At the MVS level, the (11-20) surface plane of Al4Pt2Ti (space group R-3m) (10.7 Å thick film) shows a density of states within about 0.2 eV of the Fermi energy of 0.395 states/eV per atom, a DOS spin polarization near E_F of 7.48 % and a highest spin magnetic moment among all atomic sites of 0.629 μ_B. According to BEEF-vdW, the (001) surface of CaPtGa2 (space group Cmcm) (3.5 Å film) has a density of states within about 0.2 eV of the Fermi energy of 0.851 states/eV per atom. At the PBEsol level, the (001) surface plane of Ag8In (space group I4/mmm) (4.1 Å thick film) (remark: doubtful) shows a density of states within about 0.2 eV of the Fermi energy of 0.382 states/eV per atom. At the r2SCAN level, the (100) surface plane of Al3Cu4Ir3 (space group P2/m) (11.3 Å thick film) shows a density of states within about 0.2 eV of the Fermi energy of 0.431 states/eV per atom. According to r²SCAN+SOC, the (110) surface plane of As2Pd8Pt (space group C2/m) (3.8 Å thick film) has a density of states within about 0.2 eV of the Fermi energy of 0.728 states/eV per atom. At the HSE06 level, Ag4La5Y (space group P4/mmm) shows a density of states within about 0.2 eV of the Fermi energy of 0.798 states/eV per atom. According to r²SCAN+SOC, the (100) surface of NaPdTl2F6 (space group I4/mmm) (5.9 Å film) has a density of states within about 0.2 eV of the Fermi energy of 0.518 states/eV per atom. According to HSE06, the (100) surface of CaCuAl (space group Pnma) (7.0 Å film) (remark: doubtful) has a density of states within about 0.2 eV of the Fermi energy of 0.306 states/eV per atom. According to PBEsol, the (010) surface plane of Ag3CaGa3 (space group P2_1/m) (4.4 Å thick film) has a density of states within about 0.2 eV of the Fermi energy of 0.515 states/eV per atom. According to HSE06, a (110) slab of NbPd2 (approximately 9 Å thick, with Hf on the outermost Nb sites) has a density of states within about 0.2 eV of the Fermi energy of 0.408 states/eV per atom. At the PBEsol level, Co3Fe2Ge (space group P-3m1) shows a density of states within about 0.2 eV of the Fermi energy of 0.863 states/eV per atom, a DOS spin polarization near E_F of -57.14 %, a Voigt–Reuss–Hill shear modulus of 87.66 GPa, a modulus of elasticity (Hill average) of 230.5 GPa, a single-crystal elastic constant C11 of 355.1 GPa and a single-crystal elastic constant C12 of 135.3 GPa. At the PBEsol level, CeOsSi3 (space group I4mm) shows a density of states within about 0.2 eV of the Fermi energy of 0.888 states/eV per atom. At the MS1 level, the (100) surface plane of As2Ta (space group I4/mmm) (10.2 Å thick film) shows a density of states within about 0.2 eV of the Fermi energy of 0.697 states/eV per atom. According to WC, the (0001) surface of Ti3Mo2 (space group R-3m) (13.7 Å film) has a density of states within about 0.2 eV of the Fermi energy of 1.270 states/eV per atom. According to GAM, the (100) surface plane of CoSn2 (space group I4/mcm) (12.6 Å thick film) has a density of states within about 0.2 eV of the Fermi energy of 0.714 states/eV per atom. According to HSE06, the (101) surface plane of In4Pd5Zr (space group P4/mmm) (13.0 Å thick film) has a density of states within about 0.2 eV of the Fermi energy of 0.359 states/eV per atom.